First-principles data

1. PbSrPI (R3m, #160), 2D form, 1 ML: HSE03 (remark: doubtful) E_vac − E_CBM 4.90 eV
2. Hf2SSe3 (Pm), sheet, 2 layers: r2SCAN+rVV10 (remark: doubtful) E_vac − E_CBM 5.12 eV